Simulation summary

Q: What does LAK on r2SCAN geometries give for a Zn atom (bonded to 4 O; 3.12 Å from the defect) at interstitial H (charge -1; as H on metal; nearest metals Zn at 1.6 Å, Ga at 2.6 Å, Zn at 2.7 Å, Zn at 3.0 Å and Ga at 3.0 Å) in amorphous Ga-Zn oxide (Ga:Zn = 1:5) (remark: such values missed their lab check; a learned potential made the glass; usually not the lowest form at this charge; includes a lasting rearrangement of the glass)?
A: The quadrupole coupling C_Q of ⁶⁷Zn is 21.0 MHz.

Task: estimate the r²SCAN result for a Zn atom (bonded to 4 O; 3.69 Å from the defect) at an O vacancy holding one H (charge -1; as H on metal; the missing O was bonded to 1 In and 3 Zn; nearest metals In at 1.6 Å, Zn at 2.0 Å, Zn at 2.0 Å, Zn at 2.2 Å and Zn at 3.1 Å) in amorphous In-Ga-Zn-O (In:Ga:Zn = 2:1:3) (remark: such values missed their lab check; a learned potential made the glass; it may ionize in a larger cell; metals trap two of the electrons, and in HSE06 such forms are almost never as stable as charge +1).
Answer: quadrupole coupling C_Q of ⁶⁷Zn 11.7 MHz and field-gradient asymmetry η 0.77

Task: estimate the HSE06 on r2SCAN geometries result for a Zn atom (bonded to 4 O; 3.81 Å from the defect) at an O vacancy (charge +2; the missing O was bonded to 2 Ga and 1 Zn; nearest metals Ga at 2.0 Å, Zn at 2.5 Å, Zn at 3.1 Å, Ga at 3.2 Å and Zn at 3.4 Å) in amorphous In-Ga-Zn-O (In:Ga:Zn = 1:3:6) (remark: such values missed their lab check; a learned potential made the glass; includes a lasting rearrangement of the glass).
Answer: quadrupole coupling C_Q of ⁶⁷Zn -22.8 MHz

Task: estimate the HSE06 on r2SCAN geometries result for a Zn atom (bonded to 4 O; 3.36 Å from the defect) at an O vacancy holding one H (charge -1; as H on metal; the missing O was bonded to 2 Ga and 1 Zn; nearest metals Zn at 1.7 Å, Ga at 1.7 Å, Ga at 2.1 Å, Zn at 3.4 Å and Ga at 3.5 Å) in amorphous Ga-Zn-O with Ga:Zn = 1:1 (remark: such values missed their lab check; a learned potential made the glass; metals trap two of the electrons).
Answer: quadrupole coupling C_Q of ⁶⁷Zn 27.5 MHz

Q: What does r²SCAN give for a Zn atom (bonded to 4 O; 2.83 Å from the defect) at an O vacancy with one H 2.5 Å away (charge -1; as H on metal; the missing O was bonded to 1 In and 3 Zn; the metals nearest to the vacant site are Zn at 1.5 Å, Zn at 1.7 Å, In at 2.1 Å, Zn at 2.1 Å and Zn at 3.1 Å) in amorphous In-Zn-O with In:Zn = 1:3 (remark: such values missed their lab check; a learned potential made the glass; it may ionize in a larger cell; metals trap two of the electrons, and in HSE06 such forms are almost never as stable as charge +1)?
A: The quadrupole coupling C_Q of ⁶⁷Zn is 21.8 MHz and the field-gradient asymmetry η is 0.57.

Q: What does LAK on r2SCAN geometries give for a Zn atom (bonded to 4 O; 2.00 Å from the defect) at an O vacancy (charge +2; the missing O was bonded to 4 Zn; nearest metals Zn at 2.0 Å, Zn at 2.1 Å, Zn at 2.1 Å, Zn at 2.3 Å and Ga at 3.3 Å) in amorphous In-Ga-Zn-O (In:Ga:Zn = 5:1:6) (remark: such values missed their lab check; a learned potential made the glass)?
A: The quadrupole coupling C_Q of ⁶⁷Zn is 35.2 MHz.

Task: estimate the HSE06 on r2SCAN geometries result for a Zn atom (neighbours O at 1.99, 2.03, 2.06 and 2.08 Å; H at 1.73 Å; nearest metal In at 2.93 Å; 1.73 Å from the defect) at an O vacancy with one H 2.7 Å away (charge -1; as H on metal; the missing O was bonded to 1 In and 2 Zn; the metals nearest to the vacant site are Zn at 1.2 Å, Zn at 1.8 Å, In at 2.3 Å, Ga at 2.9 Å and Ga at 2.9 Å) in amorphous-phase InGaZnO4 (remark: such values missed their lab check; a learned potential made the glass; metals trap two of the electrons, and in HSE06 such forms are almost never as stable as charge +1).
Answer: quadrupole coupling C_Q of ⁶⁷Zn 19.9 MHz and field-gradient asymmetry η 0.60

Task: estimate the HSE06 on r2SCAN geometries result for a Zn atom (bonded to 4 O at 1.93 to 2.14 Å) in amorphous Ga-Zn-O with Ga:Zn = 1:2 (defect-free, quenched sample 3) (remark: such values missed their lab check; a learned potential made the glass).
Answer: quadrupole coupling C_Q of ⁶⁷Zn 18.9 MHz

Q: What does r²SCAN give for a Zn atom (bonded to 4 O; to 5 O without the defect; 2.27 Å from the defect) at an O vacancy (charge +2; the missing O was bonded to 1 In and 3 Zn; nearest metals Zn at 2.2 Å, In at 2.2 Å, Zn at 2.3 Å, Zn at 2.3 Å and In at 2.8 Å) in amorphous In-Ga-Zn-O (In:Ga:Zn = 5:1:3) (remark: such values missed their lab check; a learned potential made the glass)?
A: The quadrupole coupling C_Q of ⁶⁷Zn is 12.5 MHz and the field-gradient asymmetry η is 0.73.

Q: What does LAK on r2SCAN geometries give for a Zn atom (bonded to 5 O; 3.67 Å from the defect) at an O vacancy (charge 0; the missing O was bonded to 1 Ga and 2 Zn; nearest metals Ga at 1.5 Å, Zn at 1.7 Å, Zn at 2.2 Å, Zn at 3.1 Å and Zn at 3.2 Å) in amorphous In-Ga-Zn oxide (In:Ga:Zn = 1:1:4) (remark: such values missed their lab check; a learned potential made the glass)?
A: The quadrupole coupling C_Q of ⁶⁷Zn is -21.5 MHz.

Task: estimate the r²SCAN result for a Zn atom (bonded to 4 O; 2.97 Å from the defect) at an O vacancy holding two H (charge 0; as two H on metals; the missing O was bonded to 1 In and 2 Zn; nearest metals Zn at 2.0 Å, In at 2.1 Å, Zn at 2.3 Å, In at 3.4 Å and In at 3.4 Å) in amorphous In-Zn oxide (In:Zn = 2:1) (remark: such values missed their lab check; a learned potential made the glass).
Answer: quadrupole coupling C_Q of ⁶⁷Zn 21.8 MHz and field-gradient asymmetry η 0.81

Task: estimate the HSE06 on r2SCAN geometries result for a Zn atom (bonded to 4 O; 3.53 Å from the defect) at an O vacancy (charge 0; the missing O was bonded to 2 In and 1 Ga; nearest metals Ga at 1.5 Å, In at 1.7 Å, In at 2.5 Å, Ga at 2.8 Å and Zn at 3.1 Å) in amorphous In-Ga-Zn-O (In:Ga:Zn = 2:3:1) (remark: such values missed their lab check; a learned potential made the glass).
Answer: quadrupole coupling C_Q of ⁶⁷Zn 7.2 MHz

Task: estimate the HSE06 on r2SCAN geometries result for a Zn atom (bonded to 4 O; 3.89 Å from the defect) at an O vacancy with one H 2.1 Å away (charge -1; as H on metal; the missing O was bonded to 2 Ga and 1 Zn; the metals nearest to the vacant site are Ga at 1.4 Å, Ga at 1.4 Å, Zn at 2.1 Å, In at 3.1 Å and Zn at 3.1 Å) in amorphous In-Ga-Zn-O (In:Ga:Zn = 1:1:2) (remark: such values missed their lab check; a learned potential made the glass; metals trap two of the electrons, and in HSE06 such forms are almost never as stable as charge +1; the sign means little, as η is near 1).
Answer: quadrupole coupling C_Q of ⁶⁷Zn -18.1 MHz

Q: What does HSE06 on r2SCAN geometries give for a Zn atom (bonded to 5 O; 2.75 Å from the defect) at an O vacancy holding one H (charge -1; as H on metal; the missing O was bonded to 1 In, 2 Ga and 1 Zn; nearest metals Zn at 2.1 Å, In at 2.2 Å, Ga at 2.2 Å, Ga at 2.8 Å and Zn at 3.1 Å) in amorphous In-Ga-Zn oxide (In:Ga:Zn = 1:4:1) (remark: such values missed their lab check; a learned potential made the glass; it may ionize in a larger cell; metals trap two of the electrons, and in HSE06 such forms are almost never as stable as charge +1)?
A: The quadrupole coupling C_Q of ⁶⁷Zn is -13.9 MHz.

Q: What does r²SCAN give for a Zn atom (bonded to 4 O at 1.94 to 2.03 Å) in amorphous In-Ga-Zn-O (In:Ga:Zn = 1:2:1) (defect-free, quenched sample 5) (remark: such values missed their lab check; a learned potential made the glass)?
A: The quadrupole coupling C_Q of ⁶⁷Zn is 16.5 MHz and the field-gradient asymmetry η is 0.69.

Q: What does r²SCAN give for a Zn atom (neighbours O at 1.93, 1.93, 1.96 and 2.08 Å; nearest metal In at 2.95 Å; 2.21 Å from the defect) at an O vacancy (charge +2; the missing O was bonded to 3 In and 1 Zn; nearest metals In at 2.0 Å, Zn at 2.2 Å, In at 2.2 Å, In at 2.9 Å and Zn at 3.1 Å) in amorphous In-Ga-Zn-O (In:Ga:Zn = 10:1:1) (remark: such values missed their lab check; a learned potential made the glass; includes a lasting rearrangement of the glass)?
A: The quadrupole coupling C_Q of ⁶⁷Zn is 22.0 MHz and the field-gradient asymmetry η is 0.65.

Q: What does r²SCAN give for a Zn atom (bonded to 4 O; 3.79 Å from the defect) at interstitial H (charge -1; as H on metal; nearest metals Zn at 1.7 Å, Ga at 1.7 Å, Ga at 3.2 Å, Ga at 3.3 Å and Ga at 3.4 Å) in amorphous Ga-Zn-O with Ga:Zn = 2:1 (remark: such values missed their lab check; a learned potential made the glass; usually not the lowest form at this charge; includes a lasting rearrangement of the glass)?
A: The quadrupole coupling C_Q of ⁶⁷Zn is -17.0 MHz and the field-gradient asymmetry η is 0.26.

Task: estimate the r²SCAN result for a Zn atom (bonded to 4 O and 1 H; to 4 O without the defect; 1.82 Å from the defect) at interstitial H (charge -1; as H on metal; nearest metals Ga at 1.6 Å, Zn at 1.8 Å, Ga at 2.9 Å, Ga at 3.2 Å and In at 3.4 Å) in amorphous In-Ga-Zn-O (In:Ga:Zn = 3:2:1) (remark: such values missed their lab check; a learned potential made the glass; usually not the lowest form at this charge).
Answer: quadrupole coupling C_Q of ⁶⁷Zn 7.5 MHz and field-gradient asymmetry η 0.88

Task: estimate the LAK on r2SCAN geometries result for a Zn atom (bonded to 4 O; 2.89 Å from the defect) at interstitial H (charge +1; as a hydroxyl; nearest metals Ga at 2.3 Å, Ga at 2.4 Å, Zn at 2.5 Å, Zn at 2.9 Å and Ga at 3.1 Å) in amorphous In-Ga-Zn oxide (In:Ga:Zn = 1:3:2) (remark: such values missed their lab check; a learned potential made the glass; includes a lasting rearrangement of the glass).
Answer: quadrupole coupling C_Q of ⁶⁷Zn 15.0 MHz

Q: What does HSE06 on r2SCAN geometries give for a Zn atom (bonded to 3 O at 1.86 to 1.94 Å) in amorphous In-Zn-O with In:Zn = 1:5 (defect-free, quenched sample 4) (remark: such values missed their lab check; a learned potential made the glass)?
A: The quadrupole coupling C_Q of ⁶⁷Zn is 53.3 MHz.

Q: What does HSE06 on r2SCAN geometries give for a Zn atom (bonded to 4 O; 2.95 Å from the defect) at an O vacancy (charge +2; the missing O was bonded to 1 In and 3 Zn; nearest metals Zn at 2.3 Å, In at 2.4 Å, Zn at 2.8 Å, Zn at 2.9 Å and Zn at 3.0 Å) in amorphous In-Zn-O with In:Zn = 1:2 (remark: such values missed their lab check; a learned potential made the glass; the sign means little, as η is near 1)?
A: The quadrupole coupling C_Q of ⁶⁷Zn is 24.4 MHz.

Task: estimate the HSE06 on r2SCAN geometries result for a Zn atom (bonded to 4 O; 3.97 Å from the defect) at interstitial H (charge -1; as H on metal; nearest metals Zn at 1.8 Å, In at 1.8 Å, Zn at 3.2 Å, Ga at 3.4 Å and Ga at 3.7 Å) in amorphous In-Ga-Zn-O (In:Ga:Zn = 4:1:1) (remark: such values missed their lab check; a learned potential made the glass; usually not the lowest form at this charge; includes a lasting rearrangement of the glass).
Answer: quadrupole coupling C_Q of ⁶⁷Zn 17.0 MHz

Q: What does LAK on r2SCAN geometries give for a Zn atom (bonded to 4 O; 2.74 Å from the defect) at interstitial H (charge -1; as a hydroxyl; nearest metals Zn at 2.3 Å, In at 2.5 Å, Zn at 2.5 Å, Zn at 2.7 Å and In at 3.0 Å) in amorphous In-Zn-O with In:Zn = 1:1 (remark: such values missed their lab check; a learned potential made the glass; it may ionize in a larger cell; metals trap two of the electrons, and in HSE06 such forms are almost never as stable as charge +1; includes a lasting rearrangement of the glass)?
A: The quadrupole coupling C_Q of ⁶⁷Zn is 29.2 MHz.